Simulation summary

PBEsol gives Ac4N2Se2O [Cm] (remark: doubtful: the cell and its end members may not have kept one structure) a ΔH_mix relative to Ac4N2O3 (C2/m) and Ac4N2Se3 (C2/m) of 9.604 meV per atom.
TM predicts that Ac4N2SeO2 [C2/m] (remark: doubtful: the cell and its end members may not have kept one structure) has a ΔH_mix relative to Ac4N2O3 (C2/m) and Ac4N2Se3 (C2/m) of 73.08 meV per atom.